crystal	symmetry	system	method	remark	surface energy [J/m2]
(010)-oriented Co1 Mo1 Ti1 surface	Ima2	slab thickness = 8.8 Å	MACE-MPA-0 (machine-learned potential)	-	2.6
HfW2CrN2	P4mm	(110) surface, 8.6 Å film	PBEsol	doubtful: it includes the strain energy of another functional's geometry	2.2
(11-20)-oriented Cd1 Mg1 S1 Te1 surface	R3m	slab thickness = 8.6 Å	r²SCAN	doubtful: it includes the strain energy of another functional's geometry	0.3
wurtzite AlSb	P63mc	(10-10) surface, 15.1 Å film	SCAN	doubtful: it includes the strain energy of another functional's geometry	0.6